At the DFT (LDA) level, layered hexagonal (held flat) Al0.67Sc0.33N with compensating vacancies on 2.08% of the cation sites and compensating vacancies on 2.08% of the N sites (stress-free, one quasi-random Al31Sc16N47 cell) shows a cell parameter a of 3.411 Å and a unit-cell parameter c of 4.240 Å. According to DFT (LDA), perovskite SrTiO3 with 1 Ta for Ti and 1 N for O in 4 formula units (lowest arrangement found, stress-free, space group P4, pseudocubic axes a ≤ b ≤ c) (remark: not checked against measurements) has a lattice parameter along the a axis of 3.856 Å, a b lattice parameter of 3.856 Å, a c-axis length of 3.953 Å, a volume per formula unit of 58.77 Å3 and an average cation–anion–cation bond angle between linked octahedra of 169.0 °.